crystal  space group  case  functional  result
orthorhombic ordered AlP0.25As0.75  Amm2  substitutional N on the P site, 1 of 4 replaced  r²SCAN  lattice constant a 3.930 Å; lattice constant b 7.853 Å; lattice constant c 11.08 Å; mean distance from the doped site to its 4 nearest neighbours 2.020 Å; change in volume per atom -3.935 %
monoclinic Cd3MgO6Sn2  Pm  -  HSE06+D3  calculated widest gap near the Fermi level 1.327 eV; calculated gap between filled and empty levels 1.327 eV